Compound; Theory; Remark; n-type barrier height [eV]; p-type barrier height [eV]
MoS2 monolayer/Ga (010) interface; r²SCAN+rVV10 with HSE06 band edges; this method failed a lab check: a barrier's change between two contacts, against spectra; 0.539; 1.54
cubic NiAl (110)/tetragonal Sr4As2O (101), coincidence cell 3; r²SCAN+rVV10 with HSE06 band edges; this method failed a lab check: a barrier's change between two metals on one substrate; 0.455; 1.29